When the etch step CH2F2(g) → CH2F (on 1 As) + F (on 1 In) (CH2F2 breaking its C-F bond) on bare (110) surface of InAs (A_cell = 1.57 nm²) is calculated with r²SCAN+rVV10 (remark: its k-points omit Γ, so the gap may be too wide), the theoretical band gap of the thin slab before the reaction step, including surface states is 1.68 eV, the theoretical Eg of the thin slab at the TS, surface states included is 1.69 eV and the theoretical Eg of the thin slab with adsorbed products, surface states included is 1.67 eV.

When the etch step (*Ge)2(*GeH)Ge(OH) + HBr(g) → (*Ge)2GeBr(OH) + *GeH2 (HBr breaking the Ge-Ge dimer bond) on Ge(100)-(2×1), with one OH and one H on each dimer, and every OH on the same side of the row (at the Ge that starts bonded to O at 1.80, Ge at 2.44, Ge at 2.45 and Ge at 2.51 Å, whose 2.51 Å bond breaks, 1.28 nm² cell) is calculated with HSE06-D3(BJ)//r²SCAN+rVV10 (remark: its k-points omit Γ, so the gap may be too wide), the theoretical band gap of the thin slab before the reaction step, including surface states is 1.77 eV, the energy of the highest occupied state of the initial slab, referenced to vacuum is -5.32 eV, the LUMO level of the slab before the etch step (E_vac = 0) is -3.55 eV, the theoretical Eg of the thin slab at the TS, surface states included is 1.70 eV and the theoretical Eg of the thin slab with adsorbed products, surface states included is 1.85 eV.